DFT results

Au2CuLa in I4/mmm, no. 139
functional: mBEEF
DOS near E_F (about ±0.2 eV): 0.403 states/eV per atom
average Fermi velocity: 6.841 10⁵ m/s

IrMo3Zr2 in R-3m, no. 166
functional: HISS
DOS near E_F (about ±0.2 eV): 0.577 states/eV per atom

AlHfInZr in P4mm, no. 99, using the HfTiInAl cell parameters
functional: DFT (PBEsol)
DOS near E_F (about ±0.2 eV): 0.679 states/eV per atom
average Fermi velocity: 4.176 10⁵ m/s
polarization-averaged intraband plasma energy: 4.915 eV
intraband plasma frequency ω_p (E ∥ ab): 5.649 eV
ħω_p,c: 2.939 eV
orientationally averaged ρλ figure of merit: 10.67 10⁻¹⁶ Ω m²

AuPtTi6 in Pm-3, no. 200
functional: HSE06 hybrid DFT
DOS near E_F (about ±0.2 eV): 0.720 states/eV per atom

AgO2Pd in Pmmm, no. 47, (001)-plane biaxial strain: -1%
functional: BEEF-vdW
DOS near E_F (about ±0.2 eV): 0.507 states/eV per atom
average Fermi velocity: 2.946 10⁵ m/s
strain-induced change in total energy: 1.364 meV atom⁻¹
average in-plane normal stress (+ tensile, − compressive): -1.318 GPa

Ga3IrLa in I4mm, no. 107
functional: DFT (PBEsol)
DOS near E_F (about ±0.2 eV): 0.578 states/eV per atom
Hill-averaged shear modulus G_H: 32.41 GPa
Young's modulus E in the Hill approximation: 87.71 GPa
elastic stiffness coefficient c11: 138.0 GPa
elastic stiffness coefficient c12: 61.29 GPa
elastic stiffness coefficient c13: 87.91 GPa

HfNbAs in P4/nmm
functional: MS-PBEl
DOS near E_F (about ±0.2 eV): 0.549 states/eV per atom

AlIn7 in Fm-3m, no. 225
functional: DFT-LDA
remark: doubtful
DOS near E_F (about ±0.2 eV): 0.452 states/eV per atom

Ta3VRh4 in I4/mmm
functional: HSE12s
DOS near E_F (about ±0.2 eV): 0.574 states/eV per atom

Zr2SSe2Te in P3m1
functional: rev-vdW-DF2
DOS near E_F (about ±0.2 eV): 0.221 states/eV per atom

Ge4HfMo in C2/m, no. 12
functional: HSE06 hybrid DFT
DOS near E_F (about ±0.2 eV): 0.252 states/eV per atom

Pd2Sc3Zn in P4/mmm, no. 123
functional: vdW-DF3-opt1
remark: doubtful: the average over energy may be far from the value at the Fermi level itself, and can even change the other way
DOS near E_F (about ±0.2 eV): 0.651 states/eV per atom

B2 MnPd in Pm-3m, no. 221, (001)-plane biaxial strain: +1.2%
functional: rev-vdW-DF2
remark: not the ground state
DOS near E_F (about ±0.2 eV): 0.534 states/eV per atom
spin polarization around the Fermi energy: -52.04 %
highest spin magnetic moment among all atomic sites: 3.900 μ_B
experiment: unstrained MnPd (CuAuI type, P4/mmm): ordered moment 4.4 μB (for Mn, 298 K, neutron diffraction)

CuLiPt2 in Pmmm, no. 47
functional: TM
DOS near E_F (about ±0.2 eV): 0.740 states/eV per atom
average Fermi velocity: 3.982 10⁵ m/s

Sr2Au in Cmce
functional: DFT-LDA
DOS near E_F (about ±0.2 eV): 0.785 states/eV per atom

Ni2RuW in I4/mmm, no. 139
functional: SOGGA
DOS near E_F (about ±0.2 eV): 1.070 states/eV per atom
average Fermi velocity: 2.478 10⁵ m/s